DFT results

Task: estimate the LDA result for Zn2SnGeO6 (No. 146).
Answer: static ε_r 14.2

Task: estimate the PBEsol result for HfGeZrTiO8 (No. 82).
Answer: static ε_r 23.8

Q: What does PBEsol give for Y4O4TeSe (Cmmm)?
A: The static ε_r is 32.4.

Task: estimate the r2SCAN result for Lu4S5O (No. 5).
Answer: static ε_r 17.6

Q: What does PBE give for ScInGaAlN4 (No. 6)?
A: The static ε_r is 12.1.

Q: What does PBE give for Cu2InAlO4 (No. 12) (remark: doubtful)?
A: The static ε_r is 9.5.

Q: What does PBEsol give for LiH2N (Fddd)?
A: The static ε_r is 6.6.

Q: What does PBE give for Ti4N4SO (Cm)?
A: The static ε_r is 13.4.

Q: What does PBE give for rocksalt SrS?
A: The static ε_r is 11.9.
Experimentally, SrS (Fm-3m) has a static permittivity of 9.4.

Task: estimate the PBEsol result for ordered Cs0.75Rb0.25H (No. 221).
Answer: static ε_r 11.2

Task: estimate the PBEsol result for ordered Sc0.8In0.2N (No. 71) (remark: doubtful).
Answer: static ε_r 47.2

Task: estimate the PBEsol result for rocksalt MgS (No. 225).
Answer: static ε_r 14.6
In the lab, it shows a static permittivity of 11 (rock salt).